DFT results

Os-Al compound OsAl in Pm3̄m, no. 221, La diffusing by the vacancy mechanism, starting from an La_Os–V_Os pair, whose minimum-energy arrangement puts La on the Al sublattice / r²SCAN / net Bader charge of the La atom in the transition state: 0.83 e / μ(La) at the transition state: 0 Bohr magnetons / V_rel (saddle point): 20.0 Å³ / nearest lanthanum-aluminum distance at the transition state: 2.81 Å / nearest lanthanum-osmium distance at the transition state: 2.90 Å